Calculated properties

NiBi2 (C2/m) was studied in r2SCAN, where its superconducting gap equals 0.11 meV, its London penetration depth equals 59 nm, its coherence length equals 720 nm, its Sommerfeld coefficient with phonon enhancement equals 5.0 mJ/(K² mol of formula units), its states of both spins at Fermi level equals 0.46 per eV per atom and its plasma energy equals 4.2 eV.
Within HSE06+SOC, conduction electrons in CaBiSbO6 (P-31c) is found to have a Seebeck coefficient at 300 K (doping 1e+18 per cm³) of -394 μV/K, a Seebeck coefficient at 300 K (doping 1e+19 per cm³) of -205 μV/K and a Seebeck coefficient at 300 K (doping 1e+20 per cm³) of -66 μV/K.
Within r2SCAN, CaZn2Ti2O7 (Imm2) (at 600 K) is found to have a lattice thermal conductivity of 3.1 W/(m K), an isotopically pure lattice thermal conductivity of 3.1 W/(m K), a lattice thermal conductivity in 100 nm grains of 2.8 W/(m K), a lattice thermal diffusivity of 0.95 mm²/s, an isochoric heat capacity of 3.26 MJ/(m³ K) and a heat capacity weighted anharmonic linewidth percent of frequency of 5.9.
Within r²SCAN+SOC, K2CuAs (Cmcm) (remark: The undoped crystal's own electrons and holes change the coefficient by 10 μV/K or more up to 10¹⁸ per cm³ at 900 K, and the second set's often at heavier doping and lower temperature too. Those values hang on the gap, and on giving electrons and holes the same relaxation time. r2SCAN usually makes a gap too narrow. HSE06 gives these bands a gap of 1.87 eV) is found to have a undoped conductivity over relaxation time (900 K) of 0.0025 ×10¹⁸ per Ω m s.
Within r2SCAN, monazite-type BiPO4 (P21/c) (at 300 K) is found to have a lattice thermal conductivity within one 100 nm grain (a) of 1.6 W/(m K), a lattice thermal conductivity within one 100 nm grain (b) of 1.2 W/(m K) and a lattice thermal conductivity within one 100 nm grain (c) of 1.5 W/(m K).
TlMnZrF7 (Cmcm) was studied in r²SCAN+U and HSE06, where its strongest infrared line equals 483 cm-1, its strongest infrared line's intensity equals 725 km/mol, its total infrared intensity equals 3307 km/mol and its highest polar longitudinal frequency equals 590 cm-1.
MgCd2O3 (Cmc21) was studied in r2SCAN (remark: signs depend on the cell's orientation), where its piezoelectric stress coefficient (e15) equals -0.43 C/m², its piezoelectric stress coefficient (e24) equals -0.43 C/m², its piezoelectric stress coefficient (e31) equals -0.64 C/m², its piezoelectric stress coefficient (e32) equals -0.64 C/m² and its piezoelectric stress coefficient (e33) equals 1.69 C/m².
Conduction electrons in Ag2CdSiSe2S2 (Fmm2) was studied in HSE06+SOC, where its Seebeck coefficient at 300 K (doping 1e+18 per cm³) equals -278 μV/K, its Seebeck coefficient at 300 K (doping 1e+19 per cm³) equals -109 μV/K and its Seebeck coefficient at 300 K (doping 1e+20 per cm³) equals -29 μV/K.
Within r2SCAN, YPdF5 (P-1) is found to have a highest phonon frequency of 612 cm-1, a highest longitudinal phonon frequency at gamma of 612 cm-1, a mean phonon frequency of 253 cm-1, a Debye temperature of the mean phonon frequency of 485 K, a widest phonon gap of 72 cm-1 and a zero point energy of 47.0 meV/atom.
Within r²SCAN+SOC, CaSc2S4 (Pnma) is found to have a undoped conductivity over relaxation time (a, 900 K) of 0.00022 ×10¹⁸ per Ω m s, a undoped conductivity over relaxation time (b, 900 K) of 0.00032 ×10¹⁸ per Ω m s and a undoped conductivity over relaxation time (c, 900 K) of 0.00014 ×10¹⁸ per Ω m s.
Within HSE06+SOC, electrons in BaLa2TiN4 (Cmcm) is found to have a Seebeck coefficient at 300 K (doping 1e+18 per cm³) of -492 μV/K, a Seebeck coefficient at 300 K (doping 1e+19 per cm³) of -300 μV/K, a Seebeck coefficient at 300 K (doping 1e+20 per cm³) of -133 μV/K and a Seebeck coefficient at 300 K (doping 1e+21 per cm³) of -33 μV/K.
Within HSE06+SOC, conduction electrons in Ba4HfO6 (R-3c) is found to have a Seebeck coefficient at 600 K (doping 1e+18 per cm³) of -726 μV/K, a Seebeck coefficient at 600 K (doping 1e+19 per cm³) of -528 μV/K, a Seebeck coefficient at 600 K (doping 1e+20 per cm³) of -331 μV/K and a Seebeck coefficient at 600 K (doping 1e+21 per cm³) of -141 μV/K.
Within r²SCAN+SOC, p-type conduction in Ca4PNSe (Cmcm) is found to have a highest power factor over relaxation time (300 K) of 6.3 ×10¹⁰ W/(m K² s), a highest power factor over relaxation time (600 K) of 18 ×10¹⁰ W/(m K² s) and a highest power factor over relaxation time (900 K) of 34 ×10¹⁰ W/(m K² s).
Within r2SCAN, CaAg2F8 (I422) is found to have a strongest Raman line of 528 cm-1, a strongest Raman line percent of area of 51, a strongest Raman line efficiency of 680 ×10⁻⁹ per cm per sr, a total Raman efficiency of 1300 ×10⁻⁹ per cm per sr and a mean electronic permittivity of 2.74.
Within r2SCAN, WAl4 (Cm) is found to have a rms displacement at 298 K (W, a) of 0.052 Å, a rms displacement at 298 K (W, b) of 0.057 Å, a rms displacement at 298 K (W, c) of 0.054 Å, a rms displacement at 298 K (Al, a) of 0.082 Å, a rms displacement at 298 K (Al, b) of 0.081 Å and a rms displacement at 298 K (Al, c) of 0.087 Å.
Electrons in Mg3HgSe4 (Pmn21) was studied in r²SCAN+SOC, where its Seebeck coefficient at 300 K (doping 1e+18 per cm³) equals -298 μV/K, its Seebeck coefficient at 300 K (doping 1e+19 per cm³) equals -124 μV/K and its Seebeck coefficient at 300 K (doping 1e+20 per cm³) equals -34 μV/K.
BaMn3(CO3)4 (R32) was studied in r²SCAN+U (remark: has imaginary modes; without LO-TO splitting), where its top optical phonon equals 1502 cm⁻¹.
Within HSE06, electrons in SmOF (R-3m) is found to have a Seebeck coefficient at 600 K (doping 1e+18 per cm³) of -709 μV/K, a Seebeck coefficient at 600 K (doping 1e+19 per cm³) of -511 μV/K, a Seebeck coefficient at 600 K (doping 1e+20 per cm³) of -312 μV/K and a Seebeck coefficient at 600 K (doping 1e+21 per cm³) of -118 μV/K.
BaNdCuO2(BO3) (P4bm) (calculated at 300 K) was studied in r2SCAN, where its median speed (heat carriers along the best direction) equals 2.1 km/s and its median lifetime (heat carriers along the best direction) equals 5.3 ps.
Within HSE06+SOC, LiNiH3 (Pm-3m) is found to have a undoped Seebeck coefficient (300 K) of -4 μV/K, a undoped Seebeck coefficient (600 K) of -3 μV/K and a undoped Seebeck coefficient (900 K) of -4 μV/K.
half-Heusler ScPtBi was studied in r²SCAN+SOC (remark: The undoped crystal's own electrons and holes change the coefficient by 10 μV/K or more up to 10¹⁹ per cm³ at 300 K, up to 10²⁰ at 600 K and up to 10²⁰ at 900 K, and the second set's often at heavier doping and lower temperature too. Those values, of which some even have their sign reversed, hang on the gap, and on giving electrons and holes the same relaxation time. HSE06 gives these bands no gap), where its undoped carriers of each sign (300 K) equals 5.9e+18 per cm³, its undoped carriers of each sign (600 K) equals 1.9e+19 per cm³ and its undoped carriers of each sign (900 K) equals 4.2e+19 per cm³.
Within r²SCAN+rVV10, Cs2Ni3S4 (P63/mmc) (calculated at 600 K) is found to have a frequency below which heat is carried (50%) of 45 cm-1 and a frequency below which heat is carried (90%) of 165 cm-1.
Pb2Ti4O9F2 (C2/m) was studied in r2SCAN, where its electron Frohlich coupling equals 4.36, its electron polaron binding equals 318 meV, its hole Frohlich coupling equals 4.49, its hole polaron binding equals 329 meV and its mean longitudinal polar phonon equals 69 meV.
LaTaO4 (C2/c) was studied in r2SCAN, where its mean on site force constant (La) equals 198 N/m, its mean on site force constant (Ta) equals 612 N/m and its mean on site force constant (O) equals 211 N/m.